compound	symmetry	system	functional	work function [eV]
strontium iridium silicide (SrIrSi)	P213, #198	(001) face, 6.4 Å thin film	DFT-LDA	2.96